First-principles data

## an O vacancy with added H near the interface of SiO2 on Si(001) (model 2), 0.8 Å into the Si from interface 1
HSE06 results
remark: one site in one model; shallow levels aren't counted; the passivant doesn't stay bonded at the defect; includes a wider rearrangement of the stack
stable charge with the Fermi level at the VBM of Si: 1 e
stable charge with the Fermi level at the CBM of Si: -1 e